Task: estimate the DFT-r2SCAN result for Mn3Co4Sn2 [P-3m1].
Answer: magnetic moment per atom 1.65 μB per atom

Task: estimate the HISS result for Mn2Co3Au3 [Pmmm] (on the lattice of Mn2Pd3Au3) (remark: doubtful: the cell isn't fully relaxed).
Answer: magnetic moment per atom 1.93 μB per atom

Q: What does HSE12 give for ThCr2Si2-type NpCo2Si2 (remark: not the ground state)?
A: The magnetic moment per atom is 0.68 μB per atom.

Task: estimate the DFT-PBEsol result for CePd2Zn3 [P6/mmm].
Answer: magnetic moment per atom 0.16 μB per atom